DFT results

With LC-ωPBE-D3(BJ)/SMD//B3LYP-D4, we obtain for the H2O + GeH2F(SiH3) reaction yielding H2 + GeHF(OH)(SiH3) in water (solutes in molecular (undissociated) form, 1 M in pure water, implicit solvation only) (remark: checked against only a few measurements) a Gibbs free energy change for the reaction at 25 °C of -16.1 kJ mol⁻¹.
With hybrid DFT (HSE06), we obtain for an O vacancy near the interface of amorphous Al2O3 on amorphous In3GaZn2O8 (2.1 Å into the amorphous Al2O3 from interface 2, at a site bonded to 2 Al) (remark: one site in one model; one charge is only metastable; not converged with the cell's size; a lower structure may be missing; this method missed its lab check) an E(+2/+1) − EV, with EV of amorphous In3GaZn2O8 of 3.90 eV, an E_CBM(a-In3GaZn2O8) − ε(+2/+1) of -1.64 eV, an E(+2/+1) − EV, with EV of amorphous Al2O3 of 4.31 eV, an E_CBM(a-Al2O3) − ε(+2/+1) of 1.13 eV, an E(+2/0) − EV, with EV of amorphous In3GaZn2O8 of 3.16 eV and an E_CBM(a-In3GaZn2O8) − ε(+2/0) of -0.90 eV.
With PBEsol ΔSCF on HSE06 geometries, we obtain for a Si atom (bonded to 3 O at 1.62 to 1.64 Å and 1 Si at 2.42 Å; 1.3 Å into the amorphous SiO2 from the interface) in a stack of SiO2 on (001) silicon (remark: atoms' shifts narrowly missed their lab check; one small model of the interface; the frozen core made Si's shifts 12% too large in test molecules; includes this model's interface dipole) a core-level shift (CLS) of Si 2p from its mean binding energy at interior sites of the silicon layer of 2.64 eV, a ΔEB(Si 2p, initial state) relative to the Si interior mean of 1.42 eV and a total minus initial-state Si 2p core-level shift (both relative to the mean line inside the Si) of 1.22 eV.
With LAK on r²SCAN geometries, we obtain for an H atom (of a hydroxyl; nearest O at 0.971 and 2.28 Å; its O has In at 2.17 Å (which has 5 O), In at 2.19 Å (5 O), In at 2.61 Å (6 O)) at an O vacancy holding two H (charge +2; as one H on metal and a hydroxyl; the missing O was bonded to 4 In; nearest metals In at 1.9 Å, In at 2.2 Å, In at 2.3 Å, In at 2.5 Å and In at 3.7 Å) in amorphous In2O3 (a-In2O3) (remark: such values missed their lab check, which had only other elements; a learned potential made the glass) a ²H C_Q of 0.289 MHz and an electric field gradient asymmetry parameter of 0.06.
With harmonic transition-state theory on optB88-vdW//rev-vdW-DF2, we obtain for the dissociation of adsorbed SiH3CH2CHCH2 into adsorbed SiH2CH2CHCH2 and H on the Co/Si-terminated CoSi(100) surface (remark: the same calculation in rev-vdW-DF2 missed its lab check on barriers; the barrier may be too low, as DFT didn't follow the whole path; it probably has a faster way to split) a log10 k_fwd (s⁻¹) at 200 °C of 10.1, a log10 k_fwd (s⁻¹) at 300 °C of 10.5, a log10 k_fwd (s⁻¹) at 400 °C of 10.9, a 300 °C reverse rate constant per site at unit coverages, log10(k/s⁻¹) of 7.8 and a log10 of the reactive sticking coefficient at 300 °C of 0.0.
Calculations on Ir on Ga's site in InGaZnO4 (space group P2/m) (Ga and Zn ordered in rows, charge +3, spin 1/2, about Cs symmetry, nucleus: Ga with 4 O at 1.85 to 1.94 Å, 3.24 Å from the atom with the most spin) with PBEsol on HSE06 geometries (remark: the isotropic part lacks core polarization) yield a gallium-69 contact hyperfine constant of -5.33 MHz and a ⁶⁹Ga anisotropic hyperfine parameter b (A∥ = a + 2b) of 0.23 MHz.
Calculations on the aqueous reaction SiF2NH(SiH2NH)2 (ring cluster model of silicon nitride) + H3O⁺ with acid hydrolysis of the Si–N bond at SiF2-NH (extra explicit waters: 3, etchant: 1 M, mechanism: associative) with r²SCAN-D4/SMD//B3LYP-D4 (remark: this method missed its lab check) yield a Gibbs free energy of the reactant complex relative to the separated reactants at 25 °C of 34.3 kJ mol⁻¹, a G(TS1) − G(separated reactants) for Si–O formation at 25 °C of 64.4 kJ mol⁻¹, a Gibbs free energy of the first intermediate (adduct) relative to the separated reactants at 25 °C of 41.8 kJ mol⁻¹, a relative Gibbs energy of the adduct INT2 (25 °C, separated reactants as zero) of 42.5 kJ mol⁻¹, a Gibbs energy ΔG of transition state 3 (involving 2 hydrogen transfers) at 25 °C referenced to the reactants at infinite separation of 49.0 kJ mol⁻¹ and a ΔG(INT3, adduct) vs. separated reactants at 25 °C of 15.4 kJ mol⁻¹.
Calculations on the gas-phase reaction AlCl2(O2CH) → AlHCl2 + CO2 with ωB97M(2)//PBE0-D3(BJ) (remark: not checked against measurements) yield a reaction enthalpy at 298 K of 169.3 kJ mol⁻¹.